DFT results

## Li3AcBi2 (11-20) surface (#164), 4.8-Å-thick slab
DFT-PBEsol results
electron affinity: 2.96 eV

## NaMg2AlS4 (100) surface (#121), 12.0-Å-thick slab
r²SCAN+rVV10 results
electron affinity: 3.61 eV

## InAl3PAs3 (11-20) surface (#156), 4.0-Å-thick slab
HISS results
electron affinity: 3.47 eV

## Pb2SO4F2 (001) surface (#15), 16.4-Å-thick slab
MS0 results
electron affinity: 1.83 eV